Calculated properties

According to LDA on r²SCAN+rVV10 geometries, a freestanding ZrO2 membrane with (010) faces and 6 cation layers, derived from the antipolar orthorhombic Pbca polymorph (H2O adsorbed on both surfaces at 2 per 51 Å² each, indexed to lattice parameters 10.1, 5.3 and 5.1 Å) (remark: the same calculation in r2SCAN+rVV10 missed its lab check; the bare film is only metastable) has an energy of adsorption on the initially bare film, per H2O (negative when energetically favoured) of -2.375 eV.